Simulation summary

an extra In atom in amorphous Ta4N5, relaxed from the largest voids, mean over sites; PBEsol on r2SCAN geometries (remark: the same calculation in r2SCAN missed its lab check; a learned potential made the glass; other atoms move most in some hops; an estimate, as the glass settled further at some sites; single hops understate the barrier to diffusion); insertion energy at the transition state of the easiest hop, with respect to bulk In: 3.02 eV
wurtzite aluminum nitride, complex formed by a N-site vacancy and substitutional Ga on the Al site, total spin moment of 0 μB in the +1 charge state and 1 μB in the 0 charge state; DFT-r2SCAN (remark: such values missed their lab check); luminescence band width at 0 K for capture of an electron by the defect with charge +1: 0.49 eV; luminescence band width at 0 K for capture of a hole by the defect with charge 0: 0.51 eV